First-principles data

crystal & space group & case & method & remark & result \\
\hline
diamond-cubic Ge & Fd-3m & Au on Ge's site, at the measured lattice, charge -2, spin 1/2, about Cs symmetry, nucleus: Ge with 3 Ge at 2.41 to 2.46 Å and 1 Au at 2.42 Å, 3.89 Å from the atom with the most spin, mean of 2 alike & hybrid DFT (HSE06) & sensitive to the k-mesh & Voronoi spin population of the atom 0.052 electrons; s contribution to the site's PAW-sphere spin magnetisation 0.005 electrons; PAW-sphere p spin population of the atom 0.021 electrons; atomic d spin population ρ$_{d}$ (PAW sphere) 0.003 electrons \\
polar orthorhombic HfO$_{2}$ & Pca2$_{1}$ & Y–Si complex (Y$_{\mathrm{Hf}}$–Si$_{\mathrm{Hf}}$), charge 0, spin 1/2, about C1 symmetry, nucleus: Hf with 7 O at 1.99 to 2.24 Å, 1.99 Å from the atom with the most spin & PBEsol on HSE06 geometries & a lower, rearranged state exists; the electron may be partly the host's own & Voronoi spin population of the atom -0.009 electrons \\